{"formula": "chrysoberyl (beryllium aluminum oxide)", "case": "(111) face", "xc": "r²SCAN", "surface energy per unit area [J m-2]": 1.99}
{"formula": "K3Mg4Ga4(NO)F24·H2O", "sg": "P1", "case": "(10-1) surface", "xc": "r²SCAN", "remark": "may be polar", "surface energy per unit area [J m-2]": 0.62}
{"formula": "cubic Tl4In2Se5 (111) surface", "sg": "P4_132", "xc": "r²SCAN+rVV10", "remark": "perhaps lowered by a distortion", "surface energy per unit area [J m-2]": 0.23}
{"formula": "monoclinic NaSrNbVO6 (102) surface", "sg": "P2_1", "xc": "r²SCAN", "surface energy per unit area [J m-2]": 0.86}
{"formula": "rhombohedral BeCO3 (beryllium carbonate)", "sg": "R-3c", "case": "(20-25) face", "xc": "r²SCAN", "remark": "perhaps lowered by a distortion", "surface energy per unit area [J m-2]": 0.28}
{"formula": "rhombohedral Th3Sb3As (02-21) surface", "sg": "R3c", "xc": "r²SCAN+rVV10", "remark": "may be polar", "surface energy per unit area [J m-2]": 1.14}
{"formula": "NaBaAlWO6", "sg": "P63mc", "case": "(10-10) surface", "xc": "r²SCAN", "remark": "may be polar", "surface energy per unit area [J m-2]": 1.33}
{"formula": "monoclinic BaSbTe3 (001) surface", "sg": "P2_1/c", "xc": "r²SCAN", "remark": "perhaps lowered by a distortion", "surface energy per unit area [J m-2]": 0.23}
{"formula": "hexagonal Co3Ni (20-21) surface", "sg": "P6_3/mmc", "xc": "r²SCAN", "surface energy per unit area [J m-2]": 2.57}
{"formula": "orthorhombic La2Co3NiB4 (130) surface", "sg": "C222", "case": "without spin polarization", "xc": "r²SCAN", "surface energy per unit area [J m-2]": 1.98}
{"formula": "trigonal Hf3CdB4 (0001) surface", "sg": "P3m1", "xc": "r²SCAN", "surface energy per unit area [J m-2]": 1.03}
{"formula": "rhombohedral V2Fe4BeSi (01-15) surface", "sg": "R-3m", "case": "without spin polarization", "xc": "r²SCAN", "surface energy per unit area [J m-2]": 3.72}